{"formula": "gas-phase dissociative electron attachment e⁻ + BMe2(SiMe3) → BMe2⁻ + SiMe3", "xc": "CCSD(T)//ωB97X-D3(BJ)", "remark": "not checked against measurements", "thermochemical threshold E_th(0 K) [eV]": 3.50}
{"formula": "gas-phase dissociative ionization e⁻ + Ir(iPr-amd)(C2H4) → Ir(C2H4)⁺ + iPr-amd + 2 e⁻", "case": "iPr-amd: N,N'-diisopropylacetamidinato", "xc": "B2GP-PLYP-D3(BJ)//ωB97X-D3(BJ)", "remark": "not checked against measurements", "thermochemical threshold E_th(0 K) [eV]": 11.62}
{"formula": "gas-phase dissociative ionization e⁻ + P(OH)(OiPr)2 → P(OH)(OiPr) + OiPr⁺ (rearranged) + 2 e⁻", "xc": "PBE0-D3(BJ)//ωB97X-D3(BJ)", "remark": "not checked against measurements", "thermochemical threshold E_th(0 K) [eV]": 9.49}
{"formula": "gas-phase dissociative electron attachment e⁻ + Te(NHMe)(NEtMe) → Te(NEtMe) + NHMe⁻", "xc": "r2SCAN-D4//ωB97X-D3(BJ)", "remark": "not checked against measurements", "thermochemical threshold E_th(0 K) [eV]": 1.48}
{"formula": "gas-phase dissociative electron attachment e⁻ + Al(CH2Ph)Cl2 → Al(CH2Ph)Cl + Cl⁻", "xc": "CCSD(T)//ωB97X-D3(BJ)", "remark": "not checked against measurements", "thermochemical threshold E_th(0 K) [eV]": 1.56}
{"formula": "gas-phase dissociative ionization e⁻ + MoCpH(CO) → MoH(CO) + Cp⁺ + 2 e⁻", "xc": "CCSD(T)//ωB97X-D3(BJ)", "remark": "not checked against measurements; a large triples correction", "thermochemical threshold E_th(0 K) [eV]": 12.64}
{"formula": "gas-phase dissociative electron attachment e⁻ + MnCp(CO)(OH2) → Mn(CO)(OH2)⁻ (as loosely held pieces) + Cp", "xc": "PBE0-D3(BJ)//ωB97X-D3(BJ)", "remark": "not checked against measurements; a ground state's spin is unsure", "thermochemical threshold E_th(0 K) [eV]": 2.65}
{"formula": "gas-phase dissociative ionization Mg(OH)(acac) + e⁻ → Mg(OH)⁺ + acac + 2 e⁻", "case": "acac: acetylacetonato", "xc": "r2SCAN-D4//ωB97X-D3(BJ)", "remark": "not checked against measurements", "thermochemical threshold E_th(0 K) [eV]": 12.52}
{"formula": "the gas-phase ion-pair formation e⁻ + LaEt2(OH) → LaEt(OH)⁺ (rearranged) + C2H5⁻ + e⁻", "xc": "ωB97M-V//ωB97X-D3(BJ)", "remark": "not checked against measurements", "thermochemical threshold E_th(0 K) [eV]": 7.57}
{"formula": "the gas-phase dissociative electron attachment e⁻ + NiCl2(NCMe) → NiCl(NCMe) + Cl⁻", "case": "NCMe: acetonitrile", "xc": "CCSD(T)//ωB97X-D3(BJ)", "remark": "not checked against measurements", "thermochemical threshold E_th(0 K) [eV]": -0.64}
{"formula": "the gas-phase dissociative ionization e⁻ + Co(iPr-amd)2 → Co(iPr-amd) + iPr-amd⁺ (rearranged) + 2 e⁻", "case": "iPr-amd: N,N'-diisopropylacetamidinato", "xc": "ωB97M-V//ωB97X-D3(BJ)", "remark": "not checked against measurements", "thermochemical threshold E_th(0 K) [eV]": 9.77}
{"formula": "gas-phase ion-pair formation e⁻ + InMe2(NC4H8) → InMe2⁻ + NC4H8⁺ (rearranged) + e⁻", "case": "ligand: pyrrolidino", "xc": "CCSD(T)//ωB97X-D3(BJ)", "remark": "not checked against measurements", "thermochemical threshold E_th(0 K) [eV]": 6.68}
{"formula": "gas-phase dissociative electron attachment e⁻ + P(SiMe3)Cl2 → PCl2⁻ + SiMe3", "xc": "PBE0-D3(BJ)//ωB97X-D3(BJ)", "remark": "not checked against measurements", "thermochemical threshold E_th(0 K) [eV]": 1.33}
{"formula": "gas-phase dissociative electron attachment e⁻ + VHEt3 → VEt3⁻ (rearranged) + H", "xc": "B2GP-PLYP-D3(BJ)//ωB97X-D3(BJ)", "remark": "not checked against measurements", "thermochemical threshold E_th(0 K) [eV]": 1.48}
{"formula": "gas-phase dissociative electron attachment e⁻ + Ti(NEt2)4 → Ti(NEt2)3 + NEt2⁻", "xc": "PBE0-D3(BJ)//ωB97X-D3(BJ)", "remark": "not checked against measurements", "thermochemical threshold E_th(0 K) [eV]": 2.59}
{"formula": "gas-phase dissociative electron attachment e⁻ + Hf(OMe)4(thf) → Hf(OMe)3(thf)⁻ (as loosely held pieces) + OCH3", "case": "thf: tetrahydrofuran", "xc": "B2GP-PLYP-D3(BJ)//ωB97X-D3(BJ)", "remark": "not checked against measurements", "thermochemical threshold E_th(0 K) [eV]": 5.12}
{"formula": "gas-phase ion-pair formation e⁻ + BCl2(NHtBu) → BCl2⁻ + NHtBu⁺ (rearranged) + e⁻", "xc": "CCSD(T)//ωB97X-D3(BJ)", "remark": "not checked against measurements", "thermochemical threshold E_th(0 K) [eV]": 9.18}
{"formula": "gas-phase dissociative electron attachment e⁻ + CoCp(OH2) → CoCp⁻ + H2O", "xc": "CCSD(T)//ωB97X-D3(BJ)", "remark": "not checked against measurements; some of this molecule's thresholds have a large triples correction; a structure keeps a stray imaginary mode", "thermochemical threshold E_th(0 K) [eV]": 0.11}
{"formula": "gas-phase ion-pair formation e⁻ + RuH(hfac)(CO)2 → RuH(CO)2⁺ + hfac⁻ + e⁻", "case": "hfac: hexafluoroacetylacetonato", "xc": "r2SCAN-D4//ωB97X-D3(BJ)", "remark": "not checked against measurements", "thermochemical threshold E_th(0 K) [eV]": 8.34}
{"formula": "gas-phase dissociative ionization e⁻ + La(NH2)(NMe2)2 → La(NMe2)2 + NH2⁺ + 2 e⁻", "xc": "B2GP-PLYP-D3(BJ)//ωB97X-D3(BJ)", "remark": "not checked against measurements", "thermochemical threshold E_th(0 K) [eV]": 15.01}
{"formula": "the gas-phase dissociative ionization e⁻ + TeH(hmds) → Te(hmds) + H⁺ + 2 e⁻", "case": "hmds: bis(trimethylsilyl)amido", "xc": "r2SCAN-D4//ωB97X-D3(BJ)", "remark": "not checked against measurements", "thermochemical threshold E_th(0 K) [eV]": 16.09}
{"formula": "the gas-phase ion-pair formation e⁻ + Mo(NMe2) → Mo⁻ + NMe2⁺ (rearranged) + e⁻", "xc": "B2GP-PLYP-D3(BJ)//ωB97X-D3(BJ)", "remark": "not checked against measurements", "thermochemical threshold E_th(0 K) [eV]": 7.49}
{"formula": "gas-phase ion-pair formation e⁻ + WCl5(NEt2) → WCl4(NEt2)⁺ + Cl⁻ + e⁻", "xc": "ωB97M-V//ωB97X-D3(BJ)", "remark": "not checked against measurements", "thermochemical threshold E_th(0 K) [eV]": 6.17}
{"formula": "gas-phase dissociative electron attachment e⁻ + NbF4(NEtMe) → NbF4 + NEtMe⁻", "xc": "PBE0-D3(BJ)//ωB97X-D3(BJ)", "remark": "not checked against measurements", "thermochemical threshold E_th(0 K) [eV]": 2.48}
{"formula": "gas-phase dissociative ionization e⁻ + Nb(iPr)F4 → Nb(iPr)F3 + F⁺ + 2 e⁻", "xc": "PBE0-D3(BJ)//ωB97X-D3(BJ)", "remark": "not checked against measurements", "thermochemical threshold E_th(0 K) [eV]": 22.69}
{"formula": "gas-phase ion-pair formation e⁻ + NEtMe2 → NMe2⁺ (rearranged) + C2H5⁻ + e⁻", "case": "parent molecule: ethyldimethylamine", "xc": "ωB97M-V//ωB97X-D3(BJ)", "remark": "not checked against measurements", "thermochemical threshold E_th(0 K) [eV]": 9.25}
{"formula": "gas-phase DEA channel V(NCO)₄ + e⁻ → V(NCO)₃⁻ + NCO", "xc": "ωB97M-V//ωB97X-D3(BJ)", "remark": "not checked against measurements; far from the other functionals", "thermochemical threshold E_th(0 K) [eV]": -0.07}
{"formula": "gas-phase ion-pair formation e⁻ + TeMe(NHtBu) → Te(NHtBu)⁺ + CH3⁻ + e⁻", "xc": "ωB97M-V//ωB97X-D3(BJ)", "remark": "not checked against measurements; a ground state's spin is unsure; spin-contaminated", "thermochemical threshold E_th(0 K) [eV]": 9.61}
{"formula": "gas-phase reaction W(CO)₄(tetrahydrofuran) + e⁻ → W(CO)₄⁻ + tetrahydrofuran⁺ + e⁻", "case": "thf: tetrahydrofuran", "xc": "B2GP-PLYP-D3(BJ)//ωB97X-D3(BJ)", "remark": "not checked against measurements", "thermochemical threshold E_th(0 K) [eV]": 9.07}
{"formula": "gas-phase dissociative ionization e⁻ + NbF5(PMe3) → NbF5⁺ + PMe3 + 2 e⁻", "xc": "ωB97M-V//ωB97X-D3(BJ)", "remark": "not checked against measurements", "thermochemical threshold E_th(0 K) [eV]": 14.36}
{"formula": "gas-phase ion-pair formation e⁻ + ScCl2(NEt2) → ScCl2⁻ + NEt2⁺ (rearranged) + e⁻", "xc": "B2GP-PLYP-D3(BJ)//ωB97X-D3(BJ)", "remark": "not checked against measurements", "thermochemical threshold E_th(0 K) [eV]": 7.58}
{"formula": "gas-phase dissociative electron attachment e⁻ + VCp(OH) → VCp⁻ + OH", "xc": "CCSD(T)//ωB97X-D3(BJ)", "remark": "not checked against measurements; a ground state's spin is unsure", "thermochemical threshold E_th(0 K) [eV]": 5.23}